DFT results

InGaZnO4 in a low-density amorphous state at 5.53 g/cm³, O atom (neighbours Ga at 1.94 Å (which has 5 O), In at 2.08 Å (4 O), In at 2.19 Å (6 O); 3.5 Å from the defect) at an O vacancy (charge 0; the missing O was bonded to 2 In and 2 Ga; nearest metals Ga at 1.7 Å, In at 1.8 Å, In at 2.4 Å, Ga at 2.5 Å and In at 3.3 Å) / LAK on r2SCAN geometries (remark: such values missed their lab check; a learned potential made the glass) / oxygen-17 quadrupolar coupling C_Q 4.40 MHz / ηQ 0.46